First-principles data

According to r2SCAN meta-GGA, K3AgS2 (Ibam) has an energy of formation of -1.02 eV per atom.
According to r2SCAN meta-GGA, CsGe (C2/c, monoclinic) has an energy of formation of -0.31 eV per atom.